First-principles data

formula	system	theory	remark	result
fifth transition state in the aqueous cleavage of the Si-O bond of SiF3-OGa(OH)2(H2O) (a cluster model of a silicate of Ga) by H3PO4	3 further explicit waters, etchant at 1 mol/L, associative path; at this point: Si-O breaks	B3LYP-D4/C-PCM	-	Si–O distance to the leaving group 2.911 Å; magnitude of the imaginary wavenumber 63 1/cm
first intermediate in the aqueous cleavage of the Si-H bond of Si(SiH3)2F-H (a cluster model of silicon) by NH2O⁻	3 further explicit waters, etchant at 1 mol/L, associative path; at this point: adduct	B3LYP-D4/C-PCM	-	Si–H distance to the leaving group 1.490 Å; Si–O bond distance (new bond) 1.830 Å; ∠(new ligand–central atom–leaving group) 88 degrees
α-cristobalite SiO2(101) slab bearing 4.9 single silanols (≡Si-OH) per square nanometer of surface	band of the scissor of SiH2 bonded to N and O (one mode per cell) at the reacting site after the step O-SiMe3* + SiH2(NEt2)2 → O-SiH2(NEt2)* + SiMe3(NEt2) (earlier: SiMe3(NMe2) binds at O-H and loses NMe2 as HNMe2), 1.6 nm² supercell	rev-vdW-DF2	such values missed their lab check in r2SCAN+rVV10; the product may have lower forms	ν̃_harm 928 1/cm
paraguanajuatite (Bi2Se3)	vanadium-for-Bi substitution	DD-RSH-CAM	spin-orbit coupling matters here, and is left out; less sure for a partly filled d or f shell; this method missed its lab check	trap level E_t − E_v (0/-) 0.28 eV; trap depth E_c − E_t (0/-) 0.46 eV
zincblende Si0.5Ge0.5	Co interstitial, an ordered alloy, charge 0, spin 3/2, about Td symmetry, nucleus: Si with 4 Ge at 2.40 Å, 9.9 Å from the atom with the most spin, mean of 12 alike	hybrid DFT (HSE06)	the isotropic part lacks core polarization	isotropic part of the ²⁹Si hyperfine tensor -1.29 MHz; ²⁹Si anisotropic HFCC A_aniso (A∥ = A_iso + 2A_aniso) -0.10 MHz
zincblende GaP	Hg-for-Ga substitution, charge 0, spin 1/2, about Cs symmetry, nucleus: Hg with 4 P at 2.47 to 2.54 Å, part of the defect, 2.54 Å from the atom with the most spin	DD-PBE0 on HSE06 geometries	probably depends on the cell's size; sensitive to the k-mesh	integrated spin magnetization in the atom's Voronoi volume 0.045 electrons
amorphous Ga-Zn oxide (Ga:Zn = 1:5)	H atom (neighbours Zn at 1.78 Å (which has 3 O), Zn at 1.78 Å (3 O), Zn at 1.85 Å (3 O); nearest O at 2.89 and 2.92 Å) at an O vacancy holding one H (charge +1; as H on metal; the missing O was bonded to 4 Zn; nearest metals Zn at 1.6 Å, Zn at 2.0 Å, Zn at 2.1 Å, Zn at 2.9 Å and Zn at 3.5 Å)	HSE06 on r2SCAN geometries	such values missed their lab check, which had only other elements; a learned potential made the glass	quadrupolar coupling C_Q(²H) -0.043 MHz; electric-field-gradient (EFG) asymmetry η 0.41
amorphous Ga-Zn oxide (Ga:Zn = 2:1)	O atom (bonded to 1 Ga and 2 Zn; 1.96 Å from the defect) at an O vacancy (charge +2; the missing O was bonded to 2 Ga and 1 Zn; nearest metals Ga at 1.9 Å, Ga at 2.0 Å, Zn at 2.0 Å, Zn at 3.2 Å and Ga at 3.3 Å)	LAK on r2SCAN geometries	such values missed their lab check; a learned potential made the glass; includes a lasting rearrangement of the glass	nuclear quadrupole coupling constant C_Q of ¹⁷O 5.05 MHz